Calculations on the (1 0 0) face of PtPdSi (platinum palladium silicide) (I4̄m2) (10.2 Å film) with MACE-MPA-0 (machine-learned potential) (remark: doubtful) yield a surface energy per unit area of 1.29 J/m².

Calculations on the (100) surface of B11 TiAg (P4/nmm) (4.3 Å film) with RPBE yield an E_vac − E_F of 3.25 eV.